{"formula": "glassy Ga2O3", "case": "O atom (bonded to 4 Ga at 1.85 to 2.15 Å), defect-free, quenched sample 2", "xc": "r²SCAN", "remark": "such values missed their lab check; a learned potential made the glass", "¹⁷O QCC (C_Q) [MHz]": -1.82, "electric field gradient asymmetry parameter": 0.28}
{"formula": "amorphous mixed oxide of indium, gallium and zinc in the atomic proportions 1:3:2", "case": "O atom (bonded to 1 In and 2 Ga; 2.91 Å from the defect) at an O vacancy holding one H (charge -1; as H on metal; the missing O was bonded to 1 Ga and 3 Zn; nearest metals Ga at 1.6 Å, Zn at 1.6 Å, Ga at 2.0 Å, Ga at 3.2 Å and Ga at 3.3 Å)", "xc": "HSE06 on r²SCAN geometries", "remark": "such values missed their lab check; a learned potential made the glass; it may ionize in a larger cell; metals trap two of the electrons, and in HSE06 such forms are almost never as stable as charge +1; the sign means little, as η is near 1", "¹⁷O QCC (C_Q) [MHz]": 4.65}
{"formula": "amorphous InGaZnO4 generated with a cooling rate of 270 K/ps", "case": "O atom (bonded to 1 In, 1 Ga and 1 Zn at 1.81 to 2.10 Å), defect-free, quenched sample 4", "xc": "HSE06 on r²SCAN geometries", "remark": "such values missed their lab check; a learned potential made the glass", "¹⁷O QCC (C_Q) [MHz]": 3.54}
{"formula": "amorphous mixed oxide of indium, gallium and zinc in the atomic proportions 3:1:2", "case": "O atom (bonded to 2 In and 2 Zn; 3.64 Å from the defect) at an O vacancy holding one H (charge +1; as H on metal; the missing O was bonded to 2 In, 1 Ga and 1 Zn; nearest metals Zn at 1.8 Å, In at 2.0 Å, In at 2.1 Å, Ga at 2.8 Å and Ga at 3.5 Å)", "xc": "r²SCAN", "remark": "such values missed their lab check; a learned potential made the glass", "¹⁷O QCC (C_Q) [MHz]": 2.50, "electric field gradient asymmetry parameter": 0.85}
{"formula": "amorphous In-Zn-O with In:Zn = 2:1", "case": "O atom (bonded to 3 In at 2.06 to 2.12 Å), defect-free, quenched sample 2", "xc": "r²SCAN", "remark": "such values missed their lab check; a learned potential made the glass", "¹⁷O QCC (C_Q) [MHz]": 3.89, "electric field gradient asymmetry parameter": 0.71}
{"formula": "amorphous mixed oxide of indium, gallium and zinc in the atomic proportions 1:1:2", "case": "O atom (neighbours Zn at 1.92 Å (which has 4 O), In at 2.13 Å (5 O), Ga at 2.16 Å (4 O), In at 2.21 Å (6 O); 2.45 Å from the defect) at an O vacancy (charge 0; the missing O was bonded to 2 Ga and 1 Zn; nearest metals Ga at 1.6 Å, Ga at 1.6 Å, Zn at 2.4 Å, Zn at 3.2 Å and Zn at 3.6 Å)", "xc": "HSE06 on r²SCAN geometries", "remark": "such values missed their lab check; a learned potential made the glass", "¹⁷O QCC (C_Q) [MHz]": -2.85, "electric field gradient asymmetry parameter": 0.36}
{"formula": "amorphous In-Ga oxide (In:Ga = 3:1)", "case": "O atom (bonded to 2 In and 1 Ga; 3.82 Å from the defect) at an O vacancy holding one H (charge +1; as H on metal; the missing O was bonded to 4 In; nearest metals In at 2.0 Å, In at 2.4 Å, In at 2.5 Å, In at 2.6 Å and In at 3.2 Å)", "xc": "LAK on r²SCAN geometries", "remark": "such values missed their lab check; a learned potential made the glass", "¹⁷O QCC (C_Q) [MHz]": 2.87}
{"formula": "amorphous In-Zn oxide (In:Zn = 1:3)", "case": "O atom (bonded to 2 In and 3 Zn at 2.00 to 2.39 Å), defect-free, quenched sample 2", "xc": "LAK on r²SCAN geometries", "remark": "such values missed their lab check; a learned potential made the glass", "¹⁷O QCC (C_Q) [MHz]": -2.35}
{"formula": "amorphous mixed oxide of indium, gallium and zinc in the atomic proportions 10:1:1", "case": "O atom (bonded to 4 In; to 3 In without the defect; 2.54 Å from the defect) at an O vacancy holding two H (charge 0; as two H on metals; the missing O was bonded to 3 In and 1 Zn; nearest metals In at 2.1 Å, In at 2.2 Å, Zn at 2.3 Å, In at 3.1 Å and In at 3.2 Å)", "xc": "LAK on r²SCAN geometries", "remark": "such values missed their lab check; a learned potential made the glass; the sign means little, as η is near 1", "¹⁷O QCC (C_Q) [MHz]": 1.37}
{"formula": "amorphous In-Ga-Zn oxide (In:Ga:Zn = 2:1:1)", "case": "O atom (bonded to 1 In, 1 Ga and 2 Zn; 3.27 Å from the defect) at an O vacancy holding one H (charge +1; as H on metal; the missing O was bonded to 1 In, 1 Ga and 1 Zn; nearest metals Ga at 1.8 Å, In at 2.3 Å, Zn at 2.6 Å, Ga at 3.3 Å and Zn at 3.5 Å)", "xc": "HSE06 on r²SCAN geometries", "remark": "such values missed their lab check; a learned potential made the glass", "¹⁷O QCC (C_Q) [MHz]": 3.76}
{"formula": "amorphous mixed oxide of indium, gallium and zinc in the atomic proportions 4:2:3", "case": "O atom (bonded to 1 In, 1 Ga and 1 Zn; to 2 In, 1 Ga and 1 Zn without the defect; 2.30 Å from the defect) at an O vacancy (charge +2; the missing O was bonded to 1 In, 1 Ga and 2 Zn; nearest metals Zn at 2.1 Å, In at 2.5 Å, Ga at 2.6 Å, Zn at 2.7 Å and Zn at 3.5 Å)", "xc": "r²SCAN", "remark": "such values missed their lab check; a learned potential made the glass; includes a lasting rearrangement of the glass", "¹⁷O QCC (C_Q) [MHz]": 2.83, "electric field gradient asymmetry parameter": 0.55}
{"formula": "amorphous In-Ga-Zn oxide (In:Ga:Zn = 1:1:4)", "case": "O atom (bonded to 1 In and 3 Zn; 2.84 Å from the defect) at interstitial H (charge -1; as H on metal; nearest metals Zn at 1.7 Å, Zn at 1.8 Å, Zn at 2.2 Å, Zn at 2.7 Å and Zn at 2.9 Å)", "xc": "LAK on r²SCAN geometries", "remark": "such values missed their lab check; a learned potential made the glass; usually not the lowest form at this charge", "¹⁷O QCC (C_Q) [MHz]": -3.28}
{"formula": "amorphous In-Zn oxide (In:Zn = 1:2)", "case": "O atom (bonded to 4 Zn; 2.69 Å from the defect) at interstitial H (charge -1; as H on metal; nearest metals Zn at 1.6 Å, In at 1.9 Å, Zn at 2.7 Å, Zn at 2.8 Å and Zn at 2.8 Å)", "xc": "HSE06 on r²SCAN geometries", "remark": "such values missed their lab check; a learned potential made the glass; the structure isn't a minimum in HSE06; usually not the lowest form at this charge", "¹⁷O QCC (C_Q) [MHz]": 2.19}
{"formula": "amorphous In-Ga-O with In:Ga = 2:1", "case": "O atom (bonded to 3 In; 3.09 Å from the defect) at an O vacancy (charge 0; the missing O was bonded to 1 In and 2 Ga; nearest metals Ga at 2.0 Å, In at 2.1 Å, Ga at 2.3 Å, In at 2.4 Å and In at 3.2 Å)", "xc": "r²SCAN", "remark": "such values missed their lab check; a learned potential made the glass", "¹⁷O QCC (C_Q) [MHz]": 4.30, "electric field gradient asymmetry parameter": 0.78}
{"formula": "amorphous In-Ga-Zn oxide (In:Ga:Zn = 2:2:1)", "case": "O atom (bonded to 1 In and 2 Ga; 3.97 Å from the defect) at interstitial H (charge -1; as a hydroxyl; nearest metals Zn at 2.4 Å, Ga at 2.5 Å, In at 2.5 Å, In at 3.0 Å and Ga at 3.2 Å)", "xc": "r²SCAN", "remark": "such values missed their lab check; a learned potential made the glass; it may ionize in a larger cell; metals trap two of the electrons, and in HSE06 such forms are almost never as stable as charge +1", "¹⁷O QCC (C_Q) [MHz]": 5.75, "electric field gradient asymmetry parameter": 0.24}
{"formula": "amorphous mixed oxide of indium, gallium and zinc in the atomic proportions 1:2:1", "case": "O atom (bonded to 1 In, 1 Ga and 1 Zn; to 1 In, 1 Ga and 2 Zn without the defect; 2.80 Å from the defect) at interstitial H (charge -1; as H on metal; nearest metals Zn at 1.6 Å, In at 1.9 Å, Ga at 2.8 Å, In at 2.9 Å and In at 2.9 Å)", "xc": "LAK on r²SCAN geometries", "remark": "such values missed their lab check; a learned potential made the glass; usually not the lowest form at this charge", "¹⁷O QCC (C_Q) [MHz]": 2.91}
{"formula": "amorphous In-Ga-Zn oxide (In:Ga:Zn = 3:1:1)", "case": "O atom (neighbours Ga at 1.92 Å (which has 4 O), Ga at 1.97 Å (5 O), In at 2.20 Å (6 O), In at 2.26 Å (5 O); 2.93 Å from the defect) at interstitial H (charge -1; as H on metal; nearest metals In at 1.9 Å, In at 1.9 Å, Ga at 2.7 Å, Zn at 3.0 Å and Zn at 3.0 Å)", "xc": "LAK on r²SCAN geometries", "remark": "such values missed their lab check; a learned potential made the glass; usually not the lowest form at this charge; includes a lasting rearrangement of the glass", "¹⁷O QCC (C_Q) [MHz]": -1.99, "electric field gradient asymmetry parameter": 0.53}
{"formula": "amorphous mixed oxide of indium, gallium and zinc in the atomic proportions 5:1:6", "case": "O atom (bonded to 2 In, 1 Ga and 1 Zn; 2.85 Å from the defect) at an O vacancy holding two H (charge +2; as one H on metal and a hydroxyl; the missing O was bonded to 3 In; nearest metals In at 2.0 Å, In at 2.3 Å, In at 2.6 Å, In at 2.9 Å and In at 3.3 Å)", "xc": "HSE06 on r²SCAN geometries", "remark": "such values missed their lab check; a learned potential made the glass", "¹⁷O QCC (C_Q) [MHz]": -2.99}
{"formula": "amorphous Ga-Zn-O with Ga:Zn = 1:1", "case": "O atom (bonded to 2 Ga and 1 Zn at 1.85 to 2.03 Å), defect-free, quenched sample 1", "xc": "LAK on r²SCAN geometries", "remark": "such values missed their lab check; a learned potential made the glass", "¹⁷O QCC (C_Q) [MHz]": 6.31}
{"formula": "amorphous mixed oxide of indium, gallium and zinc in the atomic proportions 2:1:3", "case": "O atom (bonded to 2 In and 2 Ga; 3.50 Å from the defect) at an O vacancy (charge 0; the missing O was bonded to 2 In, 1 Ga and 1 Zn; nearest metals In at 1.9 Å, In at 2.2 Å, Ga at 2.4 Å, Zn at 3.0 Å and Zn at 3.4 Å)", "xc": "r²SCAN", "remark": "such values missed their lab check; a learned potential made the glass; includes a lasting rearrangement of the glass; the sign means little, as η is near 1", "¹⁷O QCC (C_Q) [MHz]": 1.48, "electric field gradient asymmetry parameter": 0.97}
{"formula": "amorphous In-Ga-O with In:Ga = 1:2", "case": "O atom (bonded to 2 In and 1 Ga; 2.70 Å from the defect) at interstitial H (charge -1; as a hydroxyl; nearest metals In at 2.4 Å, In at 2.7 Å, In at 2.7 Å, In at 2.8 Å and In at 3.0 Å)", "xc": "LAK on r²SCAN geometries", "remark": "such values missed their lab check; a learned potential made the glass; it may ionize in a larger cell; metals trap two of the electrons, and in HSE06 such forms are almost never as stable as charge +1; includes a lasting rearrangement of the glass", "¹⁷O QCC (C_Q) [MHz]": 4.62}
{"formula": "amorphous mixed oxide of indium, gallium and zinc in the atomic proportions 4:1:1", "case": "O atom (bonded to 3 In and 1 Zn; 3.73 Å from the defect) at interstitial H (charge +1; as a hydroxyl; nearest metals Ga at 2.5 Å, In at 2.5 Å, In at 2.5 Å, Zn at 2.7 Å and In at 3.3 Å)", "xc": "r²SCAN", "remark": "such values missed their lab check; a learned potential made the glass", "¹⁷O QCC (C_Q) [MHz]": 2.98, "electric field gradient asymmetry parameter": 0.88}
{"formula": "amorphous In-Ga-O with In:Ga = 1:1", "case": "O atom (bonded to 2 In and 1 Ga; 3.90 Å from the defect) at interstitial H (charge -1; as a hydroxyl; nearest metals Ga at 2.4 Å, Ga at 2.5 Å, In at 2.7 Å, In at 2.7 Å and Ga at 2.7 Å)", "xc": "LAK on r²SCAN geometries", "remark": "such values missed their lab check; a learned potential made the glass; metals trap two of the electrons, and in HSE06 such forms are almost never as stable as charge +1; includes a lasting rearrangement of the glass", "¹⁷O QCC (C_Q) [MHz]": 5.33}
{"formula": "amorphous mixed oxide of indium, gallium and zinc in the atomic proportions 2:1:2", "case": "O atom (bonded to 1 In, 1 Ga and 1 Zn; 3.58 Å from the defect) at an O vacancy holding two H (charge +2; as one H on metal and a hydroxyl; the missing O was bonded to 2 In and 2 Zn; nearest metals In at 2.2 Å, In at 2.6 Å, Zn at 2.7 Å, Zn at 3.0 Å and In at 3.8 Å)", "xc": "r²SCAN", "remark": "such values missed their lab check; a learned potential made the glass; the structure isn't a minimum in HSE06", "¹⁷O QCC (C_Q) [MHz]": 4.80, "electric field gradient asymmetry parameter": 0.48}